Relaxed structures from a DFT study of Si on Zr's site at the coherent twin boundary through the cations on (111) in ZrN (Fm-3m)

They can include metastable forms and reference structures, such as a clean host or a free molecule. Learned potentials proposed many of the starting structures, and made any amorphous part.

A guest at one site (N126SiZr125), relaxed in r2SCAN:
252
Lattice="9.7285 0 0 -4.8643 8.4252 0 0 0 37.2119" pbc="T T T"
Zr 1.621 0.936 1.267
Zr 4.864 0.939 1.271
Zr 8.107 0.939 1.271
Zr -0.002 3.743 1.271
Zr 3.245 3.743 1.271
Zr 6.486 3.745 1.269
Zr -1.624 6.552 1.271
Zr 1.621 6.553 1.258
Zr 4.867 6.552 1.271
N 0.004 1.87 2.59
N 3.239 1.87 2.59
N 6.486 1.873 2.582
N -1.622 4.68 2.582
N 1.621 4.677 2.579
N 4.865 4.68 2.582
N -3.243 7.494 2.59
N -0.003 7.491 2.579
N 3.246 7.491 2.579
Zr 0.002 0.001 3.915
Zr 3.241 0.001 3.915
Zr 6.486 -0.001 3.893
Zr 1.621 2.806 3.915
Zr 4.87 2.811 3.904
Zr 8.102 2.811 3.904
Zr 0.001 5.617 3.893
Zr 3.242 5.617 3.893
Zr 6.486 5.611 3.904
N 1.621 6.553 5.205
N 1.621 0.936 5.258
N 4.859 0.945 5.256
N 8.113 0.945 5.256
N -0.005 3.735 5.256
N 3.248 3.735 5.256
N 6.486 3.745 5.264
N -1.632 6.553 5.256
N 4.875 6.553 5.256
Zr 1.621 4.712 6.538
Zr 0.028 7.473 6.538
Zr 3.215 7.473 6.538
Zr 0.017 1.862 6.603
Zr 3.226 1.862 6.603
Zr 6.486 1.869 6.566
Zr -1.619 4.682 6.566
Zr 4.862 4.682 6.566
Zr -3.243 7.509 6.603
N -1.616 2.806 7.848
N 4.859 2.806 7.848
N 1.621 2.91 7.785
N -3.243 5.622 7.848
N 0.002 5.618 7.846
N 3.24 5.618 7.846
N -1.533 8.374 7.785
N 1.621 8.422 7.846
N 4.776 8.374 7.785
Si 1.621 0.936 9.247
Zr 4.848 0.921 9.247
Zr 8.123 0.921 9.247
Zr 0.021 3.738 9.247
Zr 3.222 3.738 9.247
Zr 6.486 3.745 9.247
Zr -1.616 6.574 9.247
Zr 1.621 6.553 9.247
Zr 4.859 6.574 9.247
N -1.616 2.806 10.646
N 4.859 2.806 10.646
N -3.243 5.622 10.646
N 0.002 5.618 10.648
N 3.24 5.618 10.648
N 1.621 8.422 10.648
N 1.621 2.91 10.709
N -1.533 8.374 10.709
N 4.776 8.374 10.709
Zr 0.017 1.862 11.891
Zr 3.226 1.862 11.891
Zr 6.486 1.869 11.927
Zr -1.619 4.682 11.927
Zr 4.862 4.682 11.927
Zr -3.243 7.509 11.891
Zr 1.621 4.712 11.956
Zr 0.028 7.473 11.956
Zr 3.215 7.473 11.956
N 1.621 0.936 13.236
N 4.859 0.945 13.238
N 8.113 0.945 13.238
N -0.005 3.735 13.238
N 3.248 3.735 13.238
N 6.486 3.745 13.23
N -1.632 6.553 13.238
N 4.875 6.553 13.238
N 1.621 6.553 13.289
Zr 0.002 0.001 14.579
Zr 3.241 0.001 14.579
Zr 6.486 -0.001 14.601
Zr 1.621 2.806 14.579
Zr 4.87 2.811 14.59
Zr 8.102 2.811 14.59
Zr 0.001 5.617 14.601
Zr 3.242 5.617 14.601
Zr 6.486 5.611 14.59
N 0.004 1.87 15.903
N 3.239 1.87 15.903
N 6.486 1.873 15.912
N -1.622 4.68 15.912
N 1.621 4.677 15.915
N 4.865 4.68 15.912
N -3.243 7.494 15.903
N -0.003 7.491 15.915
N 3.246 7.491 15.915
Zr 1.621 0.936 17.227
Zr 4.864 0.939 17.223
Zr 8.107 0.939 17.223
Zr -0.002 3.743 17.223
Zr 3.245 3.743 17.223
Zr 6.486 3.745 17.225
Zr -1.624 6.552 17.223
Zr 1.621 6.553 17.236
Zr 4.867 6.552 17.223
N 6.486 0.001 18.552
N -1.622 2.809 18.553
N 1.621 2.811 18.55
N 4.865 2.809 18.553
N -3.243 5.616 18.553
N -0.001 5.616 18.552
N 3.244 5.616 18.552
N -1.62 8.424 18.55
N 4.862 8.424 18.55
Zr 0.001 1.872 19.878
Zr 3.242 1.872 19.878
Zr 6.486 1.87 19.88
Zr -1.62 4.682 19.88
Zr 1.621 4.679 19.881
Zr 4.863 4.682 19.88
Zr -3.243 7.49 19.878
Zr -0.001 7.49 19.881
Zr 3.244 7.49 19.881
N 1.621 0.936 21.194
N 4.863 0.937 21.193
N 8.108 0.937 21.193
N 0 3.743 21.193
N 3.243 3.743 21.193
N 6.486 3.745 21.19
N -1.623 6.554 21.193
N 1.621 6.553 21.19
N 4.865 6.554 21.193
Zr 3.244 0 22.512
Zr 9.728 0 22.512
Zr -1.622 2.809 22.512
Zr 1.621 2.809 22.512
Zr 4.865 2.809 22.512
Zr -3.243 5.616 22.512
Zr 0.001 5.617 22.513
Zr 3.242 5.617 22.513
Zr 1.621 8.424 22.513
N 0.001 1.872 23.863
N 3.242 1.872 23.863
N 6.486 1.873 23.864
N -1.622 4.68 23.864
N 1.621 4.68 23.865
N 4.865 4.68 23.864
N -3.243 7.49 23.863
N 0 7.489 23.865
N 3.243 7.489 23.865
Zr 1.621 0.936 25.173
Zr 4.864 0.937 25.172
Zr 8.107 0.937 25.172
Zr 0 3.745 25.172
Zr 3.243 3.745 25.172
Zr 6.486 3.745 25.172
Zr -1.622 6.553 25.172
Zr 1.621 6.553 25.172
Zr 4.864 6.553 25.172
N 0 0 26.451
N 3.243 0 26.451
N 6.486 -0.001 26.451
N -1.622 2.809 26.452
N 1.621 2.809 26.451
N 4.865 2.809 26.452
N -3.243 5.616 26.452
N 0.001 5.617 26.451
N 3.242 5.617 26.451
Zr 0 1.872 27.853
Zr 3.243 1.872 27.853
Zr 6.486 1.872 27.853
Zr -1.621 4.681 27.853
Zr 1.621 4.681 27.853
Zr 4.864 4.681 27.853
Zr -3.243 7.489 27.853
Zr 0 7.489 27.853
Zr 3.243 7.489 27.853
N 0 0 29.255
N 3.243 0 29.255
N 6.486 -0.001 29.255
N -1.622 2.809 29.254
N 1.621 2.809 29.255
N 4.865 2.809 29.254
N -3.243 5.616 29.254
N 0.001 5.617 29.255
N 3.242 5.617 29.255
Zr 1.621 0.936 30.533
Zr 4.864 0.937 30.534
Zr 8.107 0.937 30.534
Zr 0 3.745 30.534
Zr 3.243 3.745 30.534
Zr 6.486 3.745 30.534
Zr -1.622 6.553 30.534
Zr 1.621 6.553 30.534
Zr 4.864 6.553 30.534
N 0.001 1.872 31.842
N 3.242 1.872 31.842
N 6.486 1.873 31.842
N -1.622 4.68 31.842
N 1.621 4.68 31.841
N 4.865 4.68 31.842
N -3.243 7.49 31.842
N 0 7.489 31.841
N 3.243 7.489 31.841
Zr 3.244 0 33.194
Zr 9.728 0 33.194
Zr -1.622 2.809 33.193
Zr 1.621 2.809 33.194
Zr 4.865 2.809 33.193
Zr -3.243 5.616 33.193
Zr 0.001 5.617 33.193
Zr 3.242 5.617 33.193
Zr 1.621 8.424 33.193
N 1.621 0.936 34.512
N 4.863 0.937 34.513
N 8.108 0.937 34.513
N 0 3.743 34.513
N 3.243 3.743 34.513
N 6.486 3.745 34.516
N -1.623 6.554 34.513
N 1.621 6.553 34.515
N 4.865 6.554 34.513
Zr 0.001 1.872 35.828
Zr 3.242 1.872 35.828
Zr 6.486 1.87 35.826
Zr -1.62 4.682 35.826
Zr 1.621 4.679 35.825
Zr 4.863 4.682 35.826
Zr -3.243 7.49 35.828
Zr -0.001 7.49 35.825
Zr 3.244 7.49 35.825
N 6.486 0.001 37.153
N -1.622 2.809 37.153
N 1.621 2.811 37.156
N 4.865 2.809 37.153
N -3.243 5.616 37.153
N -0.001 5.616 37.153
N 3.244 5.616 37.153
N -1.62 8.424 37.156
N 4.862 8.424 37.156

A guest at one site (N126SiZr125), relaxed in r2SCAN:
252
Lattice="9.7285 0 0 -4.8643 8.4252 0 0 0 37.2119" pbc="T T T"
Zr 1.628 0.94 1.294
Zr 4.857 0.94 1.294
Zr 8.107 0.941 1.288
Zr 0.007 3.741 1.295
Zr 3.243 3.736 1.294
Zr 6.479 3.741 1.295
Zr -1.621 6.561 1.295
Zr 1.617 6.551 1.288
Zr 4.868 6.551 1.288
N -0.001 1.867 2.606
N 3.243 1.872 2.61
N 6.487 1.867 2.606
N -1.621 4.681 2.593
N 1.626 4.684 2.606
N 4.86 4.684 2.606
N -3.248 7.491 2.606
N 0.005 7.491 2.606
N 3.243 7.489 2.598
Zr 3.243 0.011 3.926
Zr -1.621 2.813 3.923
Zr 1.631 2.803 3.926
Zr 4.854 2.803 3.926
Zr -3.239 5.614 3.923
Zr -0.004 5.614 3.923
Zr 3.243 5.644 3.907
Zr 1.645 8.412 3.907
Zr 4.841 8.412 3.907
N 8.107 0.933 5.256
N 1.746 1.008 5.346
N 4.74 1.008 5.346
N 3.243 3.601 5.346
N 0.004 3.742 5.265
N 6.481 3.742 5.265
N -1.621 6.558 5.265
N 1.625 6.555 5.256
N 4.861 6.555 5.256
Zr 0.006 1.868 6.56
Zr 6.48 1.868 6.56
Zr -1.621 4.681 6.578
Zr 1.628 4.678 6.56
Zr 4.858 4.678 6.56
Zr -3.243 7.496 6.56
Zr 0 7.496 6.56
Zr 3.243 7.489 6.57
Si 3.243 1.872 6.688
N 3.243 0.24 7.697
N 1.829 2.689 7.697
N 4.657 2.689 7.697
N 0.001 0 7.838
N 6.485 0 7.838
N -1.621 2.819 7.85
N -3.234 5.611 7.85
N -0.009 5.611 7.85
N 3.243 5.616 7.838
Zr 1.622 0.936 9.224
Zr 4.864 0.936 9.224
Zr 8.107 0.944 9.229
Zr 3.243 3.744 9.224
Zr 1.615 6.549 9.229
Zr 4.871 6.549 9.229
Zr -0.018 3.755 9.254
Zr 6.504 3.755 9.254
Zr -1.621 6.532 9.254
N 0 0 10.635
N 6.486 0 10.635
N -1.621 2.808 10.641
N 1.618 2.811 10.607
N 4.868 2.811 10.607
N -3.244 5.617 10.641
N 0.001 5.617 10.641
N 3.243 5.617 10.635
N -1.621 8.421 10.607
Zr 0 1.874 11.912
Zr 3.243 1.872 11.877
Zr 6.486 1.874 11.912
Zr -1.621 4.681 11.924
Zr 1.62 4.68 11.912
Zr 4.865 4.68 11.912
Zr -3.241 7.488 11.912
Zr -0.001 7.488 11.912
Zr 3.243 7.489 11.921
N 1.625 0.938 13.218
N 4.86 0.938 13.218
N 8.107 0.938 13.222
N 0.002 3.743 13.226
N 3.243 3.74 13.218
N 6.484 3.743 13.226
N -1.621 6.555 13.226
N 1.62 6.552 13.222
N 4.866 6.552 13.222
Zr 3.243 0 14.577
Zr 1.622 2.808 14.577
Zr 4.864 2.808 14.577
Zr 8.107 2.804 14.574
Zr 0.004 5.619 14.574
Zr 3.243 5.62 14.577
Zr 6.482 5.619 14.574
Zr 1.624 8.424 14.577
Zr 4.862 8.424 14.577
N 0.001 1.873 15.898
N 3.243 1.872 15.895
N 6.485 1.873 15.898
N -1.621 4.681 15.895
N 1.621 4.68 15.898
N 4.865 4.68 15.898
N -3.242 7.489 15.898
N -0.001 7.489 15.898
N 3.243 7.489 15.899
Zr 1.622 0.937 17.208
Zr 4.863 0.937 17.208
Zr 8.107 0.938 17.21
Zr -0.001 3.745 17.215
Zr 3.243 3.743 17.208
Zr 6.486 3.745 17.215
Zr -1.621 6.552 17.215
Zr 1.62 6.552 17.21
Zr 4.865 6.552 17.21
N 0 0 18.541
N 3.243 0.002 18.541
N 6.486 0 18.541
N -1.621 2.808 18.542
N 1.623 2.807 18.541
N 4.863 2.807 18.541
N -3.243 5.617 18.542
N 0.001 5.617 18.542
N 3.243 5.617 18.541
Zr -0.001 1.873 19.872
Zr 3.243 1.872 19.873
Zr 6.486 1.873 19.872
Zr -1.621 4.681 19.872
Zr 1.621 4.681 19.872
Zr 4.865 4.681 19.872
Zr -3.243 7.488 19.872
Zr 0 7.488 19.872
Zr 3.243 7.489 19.877
N 1.621 0.936 21.186
N 4.865 0.936 21.186
N 8.107 0.936 21.187
N 0 3.744 21.186
N 3.243 3.745 21.186
N 6.486 3.744 21.186
N -1.621 6.553 21.186
N 1.622 6.553 21.187
N 4.864 6.553 21.187
Zr 0.001 0.001 22.508
Zr 3.243 -0.001 22.509
Zr 6.484 0.001 22.508
Zr -1.621 2.808 22.509
Zr 1.621 2.809 22.509
Zr 4.865 2.809 22.509
Zr -3.243 5.617 22.509
Zr 0 5.617 22.509
Zr 3.243 5.615 22.508
N 0 1.872 23.862
N 3.243 1.872 23.862
N 6.485 1.872 23.862
N -1.621 4.681 23.862
N 1.622 4.68 23.862
N 4.864 4.68 23.862
N -3.243 7.489 23.862
N 0 7.489 23.862
N 3.243 7.489 23.861
Zr 1.621 0.936 25.171
Zr 4.865 0.936 25.171
Zr 8.107 0.937 25.172
Zr 0 3.745 25.171
Zr 3.243 3.746 25.171
Zr 6.486 3.745 25.171
Zr -1.621 6.553 25.171
Zr 1.621 6.552 25.172
Zr 4.865 6.552 25.172
N 0.001 0 26.454
N 3.243 0.002 26.454
N 6.485 0 26.454
N -1.621 2.809 26.454
N 1.623 2.808 26.454
N 4.863 2.808 26.454
N -3.242 5.617 26.454
N 0 5.617 26.454
N 3.243 5.616 26.454
Zr -0.001 1.872 27.858
Zr 3.243 1.872 27.859
Zr 6.487 1.872 27.858
Zr -1.621 4.681 27.857
Zr 1.621 4.682 27.858
Zr 4.865 4.682 27.858
Zr -3.243 7.488 27.858
Zr 0.001 7.488 27.858
Zr 3.243 7.489 27.857
N 0 0 29.261
N 3.243 -0.001 29.262
N 6.486 0 29.261
N -1.621 2.81 29.26
N 1.621 2.809 29.262
N 4.865 2.809 29.262
N -3.242 5.616 29.26
N -0.001 5.616 29.26
N 3.243 5.617 29.261
Zr 1.62 0.935 30.537
Zr 4.866 0.935 30.537
Zr 8.107 0.939 30.54
Zr 0 3.745 30.542
Zr 3.243 3.746 30.537
Zr 6.486 3.745 30.542
Zr -1.621 6.553 30.542
Zr 1.619 6.551 30.54
Zr 4.867 6.551 30.54
N 0.002 1.869 31.85
N 6.484 1.869 31.85
N 1.625 4.681 31.85
N 4.861 4.681 31.85
N -3.245 7.492 31.85
N 0.002 7.492 31.85
N 3.243 1.872 31.854
N -1.621 4.681 31.852
N 3.243 7.489 31.853
Zr 0.003 0.002 33.207
Zr 6.483 0.002 33.207
Zr -1.621 2.808 33.207
Zr 1.614 2.813 33.207
Zr 4.872 2.813 33.207
Zr -3.243 5.617 33.207
Zr 0 5.617 33.207
Zr 3.243 5.614 33.207
Zr -1.621 8.416 33.207
N 1.624 0.938 34.524
N 4.862 0.938 34.524
N 8.107 0.938 34.524
N 0.001 3.744 34.531
N 3.243 3.741 34.524
N 6.485 3.744 34.531
N -1.621 6.554 34.531
N 1.62 6.552 34.524
N 4.866 6.552 34.524
Zr 0 1.869 35.84
Zr 3.243 1.872 35.843
Zr 6.486 1.869 35.84
Zr -1.621 4.681 35.834
Zr 1.624 4.682 35.84
Zr 4.862 4.682 35.84
Zr -3.246 7.49 35.84
Zr 0.003 7.49 35.84
Zr 3.243 7.489 35.828
N 0.001 0 37.174
N 6.485 0 37.174
N -1.621 2.811 37.169
N 1.619 2.81 37.168
N 4.867 2.81 37.168
N -3.241 5.616 37.169
N -0.002 5.616 37.169
N 3.243 5.616 37.174
N -1.621 8.422 37.168

A guest at one site (N126SiZr125), relaxed in r2SCAN:
252
Lattice="9.7285 0 0 -4.8643 8.4252 0 0 0 37.2119" pbc="T T T"
Zr 1.631 0.942 1.251
Zr 4.864 0.943 1.292
Zr 8.097 0.942 1.251
Zr 3.249 3.741 1.292
Zr 6.48 3.741 1.292
Zr 0 3.76 1.268
Zr -1.608 6.545 1.268
Zr 1.608 6.545 1.268
Zr 4.864 6.541 1.251
N 3.23 1.865 2.593
N 6.499 1.865 2.593
N -1.613 4.685 2.58
N 1.613 4.685 2.58
N 4.864 4.696 2.593
N 0 7.48 2.58
N 0 1.635 2.764
N -3.448 7.608 2.764
N 3.448 7.608 2.764
Si 0 0 3.609
Zr 3.262 0.01 3.918
Zr 6.467 0.01 3.918
Zr 1.639 2.82 3.918
Zr 4.864 2.808 3.898
Zr 8.089 2.82 3.918
Zr 0 5.617 3.908
Zr 3.242 5.595 3.918
Zr 6.487 5.595 3.918
N 1.609 0.929 5.228
N 8.119 0.929 5.228
N 4.864 6.567 5.228
N 4.864 0.951 5.272
N 0 3.731 5.251
N 3.256 3.737 5.272
N 6.473 3.737 5.272
N -1.633 6.56 5.251
N 1.633 6.56 5.251
Zr 0 1.858 6.541
Zr -3.255 7.496 6.541
Zr 3.255 7.496 6.541
Zr 3.259 1.882 6.587
Zr 6.469 1.882 6.587
Zr -1.615 4.684 6.555
Zr 1.615 4.684 6.555
Zr 4.864 4.662 6.587
Zr 0 7.482 6.555
N 0 0 7.825
N -1.618 2.805 7.828
N 1.618 2.805 7.828
N 4.864 2.808 7.849
N -3.244 5.622 7.828
N 0 5.617 7.845
N 3.244 5.622 7.828
N -1.626 8.424 7.828
N 1.626 8.424 7.828
Zr 1.619 0.935 9.232
Zr 4.864 0.934 9.241
Zr 8.109 0.935 9.232
Zr 0 3.742 9.233
Zr 3.241 3.746 9.241
Zr 6.488 3.746 9.241
Zr -1.624 6.554 9.233
Zr 1.624 6.554 9.233
Zr 4.864 6.555 9.232
N 0 0 10.636
N 3.241 0 10.638
N 6.488 0 10.638
N -1.62 2.807 10.638
N 1.62 2.807 10.638
N 4.864 2.808 10.643
N -3.244 5.618 10.638
N 0 5.617 10.64
N 3.244 5.618 10.638
Zr 0 1.873 11.922
Zr 3.243 1.872 11.924
Zr 6.485 1.872 11.924
Zr -1.62 4.681 11.924
Zr 1.62 4.681 11.924
Zr 4.864 4.68 11.924
Zr -3.243 7.489 11.922
Zr 0 7.488 11.924
Zr 3.243 7.489 11.922
N 1.621 0.936 13.229
N 4.864 0.936 13.229
N 8.107 0.936 13.229
N 0 3.745 13.23
N 3.242 3.745 13.229
N 6.486 3.745 13.229
N -1.621 6.553 13.23
N 1.621 6.553 13.23
N 4.864 6.553 13.229
Zr 0 0 14.581
Zr 3.243 0 14.581
Zr 6.485 0 14.581
Zr -1.622 2.809 14.581
Zr 1.622 2.809 14.581
Zr 4.864 2.808 14.583
Zr -3.243 5.616 14.581
Zr 0 5.617 14.583
Zr 3.243 5.616 14.581
N 0 1.872 15.904
N 3.243 1.872 15.904
N 6.486 1.872 15.904
N -1.621 4.681 15.904
N 1.621 4.681 15.904
N 4.864 4.681 15.904
N -3.243 7.489 15.904
N 0 7.489 15.904
N 3.243 7.489 15.904
Zr 1.621 0.936 17.217
Zr 4.864 0.936 17.217
Zr 8.107 0.936 17.217
Zr 0 3.744 17.217
Zr 3.242 3.745 17.217
Zr 6.486 3.745 17.217
Zr -1.622 6.553 17.217
Zr 1.622 6.553 17.217
Zr 4.864 6.553 17.217
N 0 0 18.547
N 3.244 0 18.547
N 6.485 0 18.547
N -1.621 2.809 18.547
N 1.621 2.809 18.547
N 4.864 2.808 18.546
N -3.242 5.616 18.547
N 0 5.617 18.547
N 3.242 5.616 18.547
Zr 0 1.872 19.876
Zr 3.243 1.872 19.876
Zr 6.486 1.872 19.876
Zr -1.622 4.68 19.877
Zr 1.622 4.68 19.877
Zr 4.864 4.681 19.876
Zr -3.243 7.489 19.876
Zr 0 7.49 19.877
Zr 3.243 7.489 19.876
N 1.621 0.936 21.189
N 4.864 0.936 21.189
N 8.108 0.936 21.189
N 0 3.744 21.189
N 3.243 3.744 21.189
N 6.485 3.744 21.189
N -1.622 6.553 21.189
N 1.622 6.553 21.189
N 4.864 6.554 21.189
Zr 0 0 22.512
Zr 3.243 0 22.512
Zr 6.485 0 22.512
Zr -1.621 2.809 22.512
Zr 1.621 2.809 22.512
Zr 4.864 2.808 22.511
Zr -3.243 5.617 22.512
Zr 0 5.617 22.51
Zr 3.243 5.617 22.512
N 0 1.872 23.864
N 3.243 1.872 23.863
N 6.486 1.872 23.863
N -1.621 4.681 23.865
N 1.621 4.681 23.865
N 4.864 4.68 23.863
N -3.243 7.489 23.864
N 0 7.488 23.865
N 3.243 7.489 23.864
Zr 1.622 0.936 25.173
Zr 4.864 0.937 25.172
Zr 8.107 0.936 25.173
Zr 0 3.744 25.173
Zr 3.244 3.744 25.172
Zr 6.485 3.744 25.172
Zr -1.622 6.553 25.173
Zr 1.622 6.553 25.173
Zr 4.864 6.552 25.173
N 0 0 26.452
N 3.243 -0.001 26.453
N 6.486 -0.001 26.453
N -1.621 2.809 26.453
N 1.621 2.809 26.453
N 4.864 2.808 26.453
N -3.242 5.617 26.453
N 0 5.617 26.453
N 3.242 5.617 26.453
Zr 0 1.872 27.855
Zr 3.242 1.872 27.855
Zr 6.486 1.872 27.855
Zr -1.621 4.681 27.857
Zr 1.621 4.681 27.857
Zr 4.864 4.682 27.855
Zr -3.243 7.489 27.855
Zr 0 7.489 27.857
Zr 3.243 7.489 27.855
N 0 0 29.263
N -1.621 2.811 29.258
N 1.621 2.811 29.258
N 4.864 2.808 29.257
N -3.241 5.616 29.258
N 0 5.617 29.258
N 3.241 5.616 29.258
N -1.619 8.424 29.258
N 1.619 8.424 29.258
Zr 1.627 0.939 30.534
Zr 4.864 0.939 30.543
Zr 8.101 0.939 30.534
Zr 0 3.746 30.54
Zr 3.245 3.743 30.543
Zr 6.483 3.743 30.543
Zr 4.864 6.546 30.534
Zr -1.62 6.552 30.54
Zr 1.62 6.552 30.54
N 0 1.864 31.847
N 3.237 1.869 31.85
N 6.492 1.869 31.85
N -1.622 4.68 31.843
N 1.622 4.68 31.843
N 4.864 4.688 31.85
N -3.25 7.493 31.847
N 0 7.489 31.843
N 3.25 7.493 31.847
Zr 0 0 33.208
Zr -1.62 2.818 33.199
Zr 1.62 2.818 33.199
Zr 4.864 2.808 33.191
Zr -3.234 5.613 33.199
Zr 0 5.617 33.201
Zr 3.234 5.613 33.199
Zr -1.614 8.419 33.199
Zr 1.614 8.419 33.199
N 1.624 0.938 34.51
N 4.864 0.944 34.528
N 8.105 0.938 34.51
N 0 3.737 34.528
N 3.249 3.741 34.528
N 6.479 3.741 34.528
N -1.628 6.557 34.528
N 1.628 6.557 34.528
N 4.864 6.55 34.51
Zr 0 1.863 35.841
Zr 3.228 1.864 35.848
Zr 6.501 1.864 35.848
Zr -1.624 4.679 35.83
Zr 1.624 4.679 35.83
Zr 4.864 4.698 35.848
Zr -3.251 7.494 35.841
Zr 0 7.492 35.83
Zr 3.251 7.494 35.841
N 0 0 37.167
N -1.625 2.826 37.159
N 1.625 2.826 37.159
N 4.864 2.808 37.151
N -3.23 5.605 37.159
N 0 5.617 37.19
N 3.23 5.605 37.159
N -1.604 8.42 37.159
N 1.604 8.42 37.159
